Computed values

| Compound | Space group | System | Method | Result |
|---|---|---|---|---|
| ZrPtNiCd | F-43m | - | MACE-MPA-0 (machine-learned potential) | highest zone-center phonon frequency of the computed cell 163.4 cm^-1 |
| orthorhombic LiNaNb2Se6 | Amm2 | - | PET-OMat-S (machine-learned potential) | highest zone-center phonon frequency of the computed cell 335.1 cm^-1 |
| cubic TaNi4Zn | F-43m | - | LDA | highest zone-center phonon frequency of the computed cell 449.9 cm^-1; ν (Hill average) 0.316; speed of sound (longitudinal, polycrystalline) 5.726 km/s; S-wave velocity of the polycrystalline material 2.970 km/s; Debye characteristic temperature from elastic data 437.9 K |
| W4B3C3 | Amm2 | 1 + 1 superlattice | PET-OMat-S (machine-learned potential) | highest zone-center phonon frequency of the computed cell 1663 cm^-1 |
| Mg2TiGeO6 | C2/m | 1 + 1 superlattice | rigid-ion Morse (force field) | highest zone-center phonon frequency of the computed cell 834.1 cm^-1 |
| cubic perovskite CaNbO3 | Pm-3m | - | PBEsol | highest zone-center phonon frequency of the computed cell 660.0 cm^-1; ν (Hill average) 0.338; speed of sound (longitudinal, polycrystalline) 7.745 km/s; S-wave velocity of the polycrystalline material 3.830 km/s; Debye characteristic temperature from elastic data 549.7 K |
| rhombohedral BaLa2Fe | R3m | - | MACE-MPA-0 (machine-learned potential) | highest zone-center phonon frequency of the computed cell 103.7 cm^-1 |
| orthorhombic Li2GeTe3 | Imm2 | - | PET-OMAD-S+D3(BJ) (machine-learned potential) | highest zone-center phonon frequency of the computed cell 387.4 cm^-1 |
| tetragonal WPtAl | P4/nmm | - | MACE-MPA-0 (machine-learned potential) | highest zone-center phonon frequency of the computed cell 238.5 cm^-1 |
| ScInNb2O8 | P2 | 1 + 1 superlattice | SevenNet-0 (machine-learned potential) | highest zone-center phonon frequency of the computed cell 768.1 cm^-1 |
| cubic LaFeAl3 | Pm-3m | - | PBEsol | highest zone-center phonon frequency of the computed cell 477.8 cm^-1; ν (Hill average) 0.204; speed of sound (longitudinal, polycrystalline) 6.169 km/s; S-wave velocity of the polycrystalline material 3.761 km/s; Debye characteristic temperature from elastic data 465.9 K |
| W4Ir2PtAg | Pmm2 | - | SevenNet-0 (machine-learned potential) | highest zone-center phonon frequency of the computed cell 196.2 cm^-1 |
| hexagonal ordered Zr1.5Ti1.5Sn | P-6m2 | 1 + 1 superlattice | MACE-MPA-0 (machine-learned potential) | highest zone-center phonon frequency of the computed cell 179.2 cm^-1 |
| orthorhombic NaAgCu2Zr2S6 | Amm2 | 1 + 1 superlattice | PET-OMAD-S (machine-learned potential) | highest zone-center phonon frequency of the computed cell 328.9 cm^-1 |
| orthorhombic BaSrAg4Pd2 | Amm2 | 1 + 1 superlattice | PET-OMAD-S (machine-learned potential) | highest zone-center phonon frequency of the computed cell 162.2 cm^-1 |